* the sublimation Fe2(StBu)2(NO)4(s) → Fe2(StBu)2(NO)4(g), molecular crystal, space group C2/m, 1 formula unit per primitive cell: rev-vdW-DF2 (remark: this method missed its lab check on differences between like compounds; this functional's sublimation energies depend on the pseudopotentials) sublimation energy at 0 K without ZPE 118.5 kJ/mol, Δ<sub>sub</sub>H at 298 K 112.9 kJ/mol, E<sub>coh</sub> (relative to isolated molecules at the in-crystal geometry) 119.3 kJ/mol, negative of the intramolecular strain energy in the crystal -0.8 kJ/mol
* solid Pb(C15H27Si)2 (C15H27Si has SMILES Cc1c(C)c([Si](C)(C)C(C)(C)C)[c-](C)c1C), ordered representation of a disordered molecular crystal, in space group P21/c, primitive cell containing 2 formula units: PBE0-D4//rev-vdW-DF2 (remark: the same calculation in rev-vdW-DF2 missed its lab check on differences between like compounds) sublimation energy at 0 K without ZPE 136.7 kJ/mol, ΔH<sub>subl</sub> at 298 K (est., static energy less 2RT) 131.7 kJ/mol, van der Waals (D4) contribution to the static-lattice sublimation energy 162.3 kJ/mol
* solid C3H12BN (SMILES [BH3-][NH2+]CCC), P21/c molecular crystal with 4 formula units in the primitive unit cell: PBE0-D4//rev-vdW-DF2 (remark: the same calculation in rev-vdW-DF2 missed its lab check on differences between like compounds) sublimation energy at 0 K without ZPE 91.7 kJ/mol, Δ<sub>sub</sub>H at 298 K 87.0 kJ/mol, van der Waals (D4) contribution to the static-lattice sublimation energy 44.9 kJ/mol
* solid Ru(thd)3, C2/c molecular crystal, 4 f.u. per primitive unit cell, hypothetical packing using the Sc analogue as template, disorder reduced to one ordered configuration: r2SCAN-D4//rev-vdW-DF2 (remark: the same calculation in rev-vdW-DF2 missed its lab check on differences between like compounds) sublimation energy at 0 K without ZPE 133.4 kJ/mol, ΔH<sub>subl</sub> at 298 K (est., static energy less 2RT) 128.5 kJ/mol, van der Waals (D4) contribution to the static-lattice sublimation energy 106.2 kJ/mol
* solid Fe(C15H23Si2)2 (C15H23Si2 has SMILES C[Si](C)(C)c1cc([Si](C)(C)C)[c-]2ccccc12), P21/c molecular crystal with 4 formula units in the primitive unit cell: rev-vdW-DF2 (remark: this method missed its lab check on differences between like compounds; this functional's sublimation energies depend on the pseudopotentials) sublimation energy at 0 K without ZPE 150.5 kJ/mol, ΔH<sub>subl</sub> at 298 K (est., static energy less 2RT) 145.5 kJ/mol, E<sub>coh</sub> (relative to isolated molecules at the in-crystal geometry) 159.6 kJ/mol, negative of the intramolecular strain energy in the crystal -9.1 kJ/mol
* sublimation 1/2 Al2(C7H16NO)2(tBu)4(s) → AlC15H34NO(g) (C7H16NO has SMILES CC(C)(C)NCCC[O-]), C2/c molecular crystal, 4 f.u. per primitive unit cell, hypothetical packing using the Ga analogue as template, disorder reduced to one ordered configuration: rev-vdW-DF2 (remark: this method missed its lab check on differences between like compounds; this functional's sublimation energies depend on the pseudopotentials) sublimation energy at 0 K without ZPE 129.6 kJ/mol, ΔH<sub>subl</sub> at 298 K (est., static energy less 2RT) 124.7 kJ/mol
* sublimation Cu4(C6H14PSe2)4(s) → Cu4(C6H14PSe2)4(g) (C6H14PSe2 has SMILES CC(C)P(=[Se])([Se-])C(C)C), P21/c molecular crystal with 4 formula units in the primitive unit cell: rev-vdW-DF2 (remark: this method missed its lab check on differences between like compounds; this functional's sublimation energies depend on the pseudopotentials) sublimation energy at 0 K without ZPE 234.6 kJ/mol, ΔH<sub>subl</sub> at 298 K (est., static energy less 2RT) 229.7 kJ/mol, E<sub>coh</sub> (relative to isolated molecules at the in-crystal geometry) 250.9 kJ/mol, negative of the intramolecular strain energy in the crystal -16.3 kJ/mol
* solid Ti(C11H19N2)3(C2H2N3) (C11H19N2 has SMILES CC(C)(C)c1cc(C(C)(C)C)[n-]n1, C2H2N3 has SMILES c1nc[n-]n1), P21/c molecular crystal with 4 formula units in the primitive unit cell: r2SCAN+rVV10//rev-vdW-DF2 (remark: the same calculation in rev-vdW-DF2 missed its lab check on differences between like compounds) sublimation energy at 0 K without ZPE 186.3 kJ/mol, ΔH<sub>subl</sub> at 298 K (est., static energy less 2RT) 181.4 kJ/mol
* sublimation 1/2 Mg2(NiPr2)2(tBu)2(s) → MgC10H23N(g), P21/c molecular crystal with 4 formula units in the primitive unit cell: rev-vdW-DF2 (remark: this method missed its lab check on differences between like compounds; this functional's sublimation energies depend on the pseudopotentials) sublimation energy at 0 K without ZPE 172.3 kJ/mol, ΔH<sub>subl</sub> at 298 K (est., static energy less 2RT) 167.4 kJ/mol
* solid C12H36ClN2SbSi4 (SMILES C[Si](C)(C)[N]([Sb]([Cl])[N]([Si](C)(C)C)[Si](C)(C)C)[Si](C)(C)C), P21/c molecular crystal with 4 formula units in the primitive unit cell: PBE0-D4//rev-vdW-DF2 (remark: the same calculation in rev-vdW-DF2 missed its lab check on differences between like compounds) sublimation energy at 0 K without ZPE 109.3 kJ/mol, ΔH<sub>subl</sub> at 298 K (est., static energy less 2RT) 104.4 kJ/mol, van der Waals (D4) contribution to the static-lattice sublimation energy 132.3 kJ/mol
* solid Cr(C13H14)(CO)3 (C13H14 has SMILES C=CCC1C(C)=Cc2ccccc21), P21/c molecular crystal with 4 formula units in the primitive unit cell: r2SCAN-D4//rev-vdW-DF2 (remark: the same calculation in rev-vdW-DF2 missed its lab check on differences between like compounds) sublimation energy at 0 K without ZPE 123.7 kJ/mol, ΔH<sub>subl</sub> at 298 K (est., static energy less 2RT) 118.8 kJ/mol, van der Waals (D4) contribution to the static-lattice sublimation energy 67.2 kJ/mol
* solid Y(C13H28N3)(C5H5)2 (C13H28N3 has SMILES CC(C)N=C([N-]C(C)C)N(C(C)C)C(C)C), P21/c molecular crystal with 4 formula units in the primitive unit cell: r2SCAN+rVV10//rev-vdW-DF2 (remark: the same calculation in rev-vdW-DF2 missed its lab check on differences between like compounds) sublimation energy at 0 K without ZPE 147.2 kJ/mol, ΔH<sub>subl</sub> at 298 K (est., static energy less 2RT) 142.2 kJ/mol